crystal; symmetry; system; theory; result
Cu₃RuO₄; No. 12; -; r²SCANh; "calculated min. direct gap 1.16 eV; density 6.27 g/cm^3"
Rh2WO6; P321; -; r²SCANh; "calculated min. direct gap 2.31 eV; calculated energy gap including spin-orbit interaction 2.15 eV; density 8.49 g/cm^3; E_compound − E_competing phases 17 meV atom⁻¹"
RbTlO₂; No. 122; -; HSE06; calculated min. direct gap 1.69 eV
AuGaZrO₄; No. 8; -; r²SCAN; calculated min. direct gap 1.40 eV
Ag2O3; Fdd2; -; HSE06; "calculated min. direct gap 1.96 eV; calculated energy gap including spin-orbit interaction 1.71 eV"
HgZnSe2; C2/c; -; r²SCAN; calculated min. direct gap 1.31 eV
Li₆Mn₂ON₂S; No. 7; -; HSE06; calculated min. direct gap 1.43 eV
PbS₂; No. 164; -; HSE06; calculated min. direct gap 0.98 eV
double perovskite Ba₂YMoO₆; -; -; HSE06; calculated min. direct gap 1.49 eV
Bi₄O₅S; No. 29; -; r²SCAN+rVV10; calculated min. direct gap 1.26 eV
Mg3Te2S; P42/mmc; -; HSE06; "calculated min. direct gap 2.66 eV; calculated energy gap including spin-orbit interaction 2.59 eV"
Ra₂HfO₄; No. 14; -; HSE06; "calculated min. direct gap 4.67 eV; density 7.98 g/cm^3; E_compound − E_competing phases 128 meV atom⁻¹"
Al₂C; No. 194; non-spin-polarized; r²SCAN; calculated min. direct gap 0.87 eV
Th₂TiWN₆; No. 225; -; HSE06; calculated min. direct gap 0.46 eV
Fe₃(BO₃)₂; No. 58; -; r²SCAN+U; calculated min. direct gap 2.66 eV
ordered In₀.₅Al₀.₅S; No. 156; -; HSE06; calculated min. direct gap 2.17 eV
Sr₂LaCoO₅; No. 33; -; HSE06; "calculated min. direct gap 3.14 eV; density 5.54 g/cm^3"
Ag₃VO₄; No. 121; -; r²SCAN; calculated min. direct gap 1.07 eV
Pb₃YbSn₂S₈; No. 1; -; HSE06; calculated min. direct gap 1.31 eV
KNaTiF₆; No. 33; -; r²SCAN; calculated min. direct gap 5.59 eV
KMnMoO4F; C2/c; -; HSE06; "calculated min. direct gap 4.23 eV; calculated energy gap including spin-orbit interaction 4.21 eV"
Tl₂NiGeO₅; No. 11; -; r²SCAN+U; calculated min. direct gap 0.37 eV
Ge₂WO₇; No. 2; -; r²SCAN+rVV10; calculated min. direct gap 3.08 eV
LiAlO₂; No. 122; -; HSE06; calculated min. direct gap 7.15 eV